{"formula": "Sr2CrO4", "sg": "Pnma", "xc": "r2SCAN+U", "mean Sr Bader volume [Å³]": 17.0, "mean Cr Bader volume [Å³]": 8.2, "mean O Bader volume [Å³]": 15.5}
{"formula": "CsRuCl6", "sg": "R-3m", "xc": "r2SCAN+rVV10", "average spin moment per Ru atom including induced moments [Bohr magnetons]": 3}
{"formula": "Ti9Ga2Al", "sg": "P4/mmm", "xc": "DFT (r2SCAN)", "number of 3d electrons per titanium atom in filled states": 2.9, "barycentre of the filled part of the Ti 3d band referenced to the Fermi energy [eV]": -1.30, "number of 4s electrons per gallium atom in filled states": 1.2, "barycentre of the filled part of the Ga 4s band referenced to the Fermi energy [eV]": -7.07, "number of 4p electrons per gallium atom in filled states": 2.7, "barycentre of the filled part of the Ga 4p band referenced to the Fermi energy [eV]": -2.64}
{"formula": "LaYRhAg", "sg": "F-43m", "xc": "DFT (r2SCAN)", "incompressibility [GPa]": 82}